DFT results

SCAN run on ordered WS₀.₅Te₁.₅ (space group P3̄m1), Mo-on-W substitution (next to 6 Te), 1 out of 12 finished: calculated gap between filled and empty levels = 0.059 eV
HSE06 hybrid DFT run on K₂H₆CoP₂O₈ (space group C2/m), neutral H vacancy (next to 1 O), supercell of 38 atoms finished: calculated gap between filled and empty levels = 2.267 eV, net spin moment of the cell = 7 μB, largest spin moment on one atom = 3.158 μB
HSE06 hybrid DFT run on cubic zinc telluride, Re-on-Zn substitution, 1 out of 16 finished: calculated gap between filled and empty levels = 0.117 eV, net spin moment of the cell = 1 μB, largest spin moment on one atom = 0.723 μB
HSE06 hybrid DFT run on Cd2HgZn3Se6 (space group P3m1), Sb substituting for Cd (site 2 of 2), 25% Sb (remark: doubtful: the moment doesn't fit the electron count, so bands are partly filled on this k-mesh) finished: calculated gap between filled and empty levels = 0.000 eV, net spin moment of the cell = 0.778 μB, largest spin moment on one atom = 0.268 μB
HSE06+D3(BJ) run on TiBrI₂ (space group Amm2), Hf-on-Ti substitution, 1 out of 8 finished: calculated gap between filled and empty levels = 1.049 eV
DFT-LDA run on ordered InP₀.₇₅Sb₀.₂₅ (space group P1), neutral P vacancy (site 1 of 3), supercell of 32 atoms finished: calculated gap between filled and empty levels = 0.000 eV
HSE06 hybrid DFT run on M-type gadolinium orthotantalate (space group C2/c), Cr-on-Ta substitution, 1 out of 4 finished: calculated gap between filled and empty levels = 2.557 eV, net spin moment of the cell = 29 μB, largest spin moment on one atom = 6.954 μB
GAM run on orthorhombic AgCNS, Fe-on-Ag substitution, 1 out of 8 finished: calculated gap between filled and empty levels = 0.703 eV
DD-r²SCANH run on HfNiGe (space group F-43m), neutral Ni interstitial, 24-atom cell finished: calculated gap between filled and empty levels = 0.134 eV
PBEsol+D3(BJ) run on In₄Ga₃Sb₇ (space group I4̄m2) finished: calculated gap between filled and empty levels = 0.000 eV
HSE06 hybrid DFT run on Ba₃NiO₄ (space group R3̄c), Na-on-Ni substitution, 1 out of 4 finished: calculated gap between filled and empty levels = 0.610 eV, net spin moment of the cell = 7 μB, largest spin moment on one atom = 1.775 μB
HSE06 hybrid DFT run on scheelite-type BaMoO4 (space group I41/a), Mn substituting for Mo, 1 in 4 finished: calculated gap between filled and empty levels = 2.133 eV, net spin moment of the cell = 1 μB, largest spin moment on one atom = 0.856 μB
DFT (PBEsol) run on Sn₂Te₂Se, S-on-Se substitution in a sheet, 1 out of 7 finished: calculated gap between filled and empty levels = 0.000 eV
HSE06 hybrid DFT run on PbCdSn₂Se₄ (space group Pmmm), neutral Sn vacancy, supercell of 32 atoms finished: calculated gap between filled and empty levels = 0.000 eV
DFT (PBEsol) run on ordered Ge₃.₅Si₃.₅C (space group Cm), neutral Si self-interstitial, supercell of 32 atoms (remark: doubtful: it relaxed to a cell whose proportions differ from the given one's by over 8%) finished: calculated gap between filled and empty levels = 0.000 eV
DFT (PBEsol) run on ScAgZrSe₄ (space group Imma), neutral Sc vacancy, supercell of 28 atoms finished: calculated gap between filled and empty levels = 0.000 eV, calculated widest gap near the Fermi level = 0.237 eV
HSE06 hybrid DFT run on Ge₇Si₅ (space group Pm), neutral Ge vacancy (site 5 of 7), supercell of 24 atoms finished: calculated gap between filled and empty levels = 0.000 eV
r²SCAN50 run on IrS₂O₈ (space group C2/m) finished: calculated gap between filled and empty levels = 5.080 eV, largest spin moment on one atom = 0.679 μB
B3PW91 run on BiIO₄ (space group Pca2₁), P-on-O substitution (site 2 of 4), 1 out of 16 finished: calculated gap between filled and empty levels = 1.361 eV, net spin moment of the cell = 1 μB, largest spin moment on one atom = 0.335 μB
HSE06 hybrid DFT run on tetragonal yttrium orthoniobate, Re-on-Nb substitution, 1 out of 8 finished: calculated gap between filled and empty levels = 2.506 eV, net spin moment of the cell = 2 μB, largest spin moment on one atom = 0.993 μB
r2SCAN meta-GGA run on InGa5As4Sb2 (space group P3m1) finished: calculated gap between filled and empty levels = 0.000 eV
HSE06 hybrid DFT run on Ga8PAs4Sb3 (space group Cm), neutral Ga vacancy (site 5 of 8), 32-atom cell finished: calculated gap between filled and empty levels = 0.000 eV
DFT (PBEsol) run on Hf₃TiS₂Se₆ (space group P3m1) finished: calculated gap between filled and empty levels = 0.084 eV
GFN1-xTB (tight binding) run on GeSi2 (space group I41/amd), neutral H interstitial, 30-atom cell finished: calculated gap between filled and empty levels = 0.000 eV
DFT-LDA run on CdIn₄As₄Se (space group R3m) finished: calculated gap between filled and empty levels = 0.000 eV
HSE06 hybrid DFT run on Mg2GeO4 (space group Imma), Bi substituting for Ge, 12.5% Bi finished: calculated gap between filled and empty levels = 1.034 eV, net spin moment of the cell = 1 μB, largest spin moment on one atom = 0.182 μB
DFT (PBEsol) run on Bi₄Fe₈SO₁₇ (space group Pm) (remark: not the ground state; doubtful: the moment doesn't fit the electron count, so bands are partly filled on this k-mesh) finished: calculated gap between filled and empty levels = 0.000 eV
r²SCAN+D3(BJ) run on LaSbP2 (space group Cm), Ba substituting for La, 16.7% Ba finished: calculated gap between filled and empty levels = 0.000 eV
r2SCAN meta-GGA run on In₄P₂AsSb (space group Pmm2), Ge-on-P substitution (site 3 of 3), 1 out of 8 finished: calculated gap between filled and empty levels = 0.000 eV
GW (G0W0@r²SCAN) run on sulfur(VI) oxide (SO₃) (space group P2₁/c), H-on-O substitution (site 1 of 3), 1 out of 24 finished: calculated gap between filled and empty levels = 4.508 eV
r2SCAN meta-GGA run on 3R-silver indium oxide, Rh-on-Ag substitution, 1 out of 7 finished: calculated gap between filled and empty levels = 0.081 eV
DD-RSH-CAM run on KAs₄O₆Br (space group P6/mmm), Sn-on-As substitution, 1 out of 12 finished: calculated gap between filled and empty levels = 2.449 eV, net spin moment of the cell = 1 μB, largest spin moment on one atom = 0.161 μB